DFT results

With r2SCAN, we obtain for YAuZn$_3$ (Cmcm, orthorhombic) a main component V$_{zz}$ of the EFG tensor at Y of 6.25 ×10²¹ V/m² and an Y quadrupolar asymmetry parameter η$_Q$ of 0.01.
Calculations on Pt$_5$ZnAl$_2$ (Cmmm, orthorhombic) with r2SCAN yield a main component V$_{zz}$ of the EFG tensor at Zn of 5.69 ×10²¹ V/m², a Zn quadrupolar asymmetry parameter η$_Q$ of 0.05, a magnitude of the Zn quadrupole coupling constant of 16.8 MHz, a highest NQR transition frequency for Zn of 5.03 MHz, a main component V$_{zz}$ of the EFG tensor at Al of 0.25 ×10²¹ V/m² and an Al quadrupolar asymmetry parameter η$_Q$ of 0.35.
With r2SCAN+rVV10, we obtain for TlPb2YCl8 (P2/m) a main component V$_{zz}$ of the EFG tensor at Tl of 6.76 ×10²¹ V/m², a Tl quadrupolar asymmetry parameter η$_Q$ of 0.05, a main component V$_{zz}$ of the EFG tensor at Pb of -10.3 ×10²¹ V/m², a Pb quadrupolar asymmetry parameter η$_Q$ of 0.80, a main component V$_{zz}$ of the EFG tensor at Y of 1.95 ×10²¹ V/m² and an Y quadrupolar asymmetry parameter η$_Q$ of 0.30.
Calculations on La$_2$Cu$_3$Al (P6$_3$/mmc, hexagonal) with r2SCAN yield a main component V$_{zz}$ of the EFG tensor at La of -0.06 ×10²¹ V/m², a La quadrupolar asymmetry parameter η$_Q$ of 0.00, a magnitude of the La quadrupole coupling constant of 0.323 MHz, a highest NQR transition frequency for La of 0.069 MHz, a main component V$_{zz}$ of the EFG tensor at Cu of -0.95 ×10²¹ V/m² and a Cu quadrupolar asymmetry parameter η$_Q$ of 0.37.
With r2SCAN+rVV10, we obtain for Sr$_6$P$_3$S (P2$_1$/c, monoclinic) a main component V$_{zz}$ of the EFG tensor at S of -2.18 ×10²¹ V/m², a S quadrupolar asymmetry parameter η$_Q$ of 0.97, a magnitude of the S quadrupole coupling constant of 3.66 MHz and a highest NQR transition frequency for S of 2.10 MHz.
Calculations on CdIn$_2$Se$_4$ (I$\bar{4}$2m, tetragonal) with r2SCAN+rVV10 yield a main component V$_{zz}$ of the EFG tensor at Se of -16.1 ×10²¹ V/m² and a Se quadrupolar asymmetry parameter η$_Q$ of 0.52.
Calculations on K$_2$AgCl$_3$F (Immm, orthorhombic) with r2SCAN+rVV10 yield a main component V$_{zz}$ of the EFG tensor at F of 17.0 ×10²¹ V/m² and a F quadrupolar asymmetry parameter η$_Q$ of 0.03.
With r2SCAN, we obtain for Sr2As2O7 (C2/m) a main component V$_{zz}$ of the EFG tensor at Sr of 5.26 ×10²¹ V/m², a Sr quadrupolar asymmetry parameter η$_Q$ of 0.34, a magnitude of the Sr quadrupole coupling constant of 38.8 MHz, a highest NQR transition frequency for Sr of 6.40 MHz, a main component V$_{zz}$ of the EFG tensor at As of 16.2 ×10²¹ V/m² and an As quadrupolar asymmetry parameter η$_Q$ of 0.06.